Calculated properties

LaF3(0001), ligand transfer F* + Zn(acac)2 → acac* + ZnF(acac), which hands acac to a top La atom (originally bonded to 9 F), in-plane supercell area: 1.33 nm2; rev-vdW-DF2//r²SCAN+rVV10 (remark: not checked against measurements); adsorption energy E_ads prior to reaction, with negative values for exothermic adsorption -1.56 eV; ΔE_r from isolated reactants to desorbed products 0.72 eV; reaction energy before product desorption, relative to the separated reactants -0.77 eV; energy change on desorption of the gaseous product 1.49 eV; reaction energy ΔE = E(separated products) − E(separated reactants), lowest-energy surface structure found 0.47 eV
anatase-type TiO2 with a clean exposed (101) plane, ordered monolayer of the carboxylic acid C7HF5O2 (R-COOH → RCOO* + H*, R = pentafluorophenyl, H* on a surface anion), molecules packed at 2.07 per nm², 2 to a cell; r²SCAN+rVV10 on rev-vdW-DF2 geometries (remark: not checked against measurements); grafting energy per molecule from the vapour onto the ungrafted surface (favourable when negative) -1.90 eV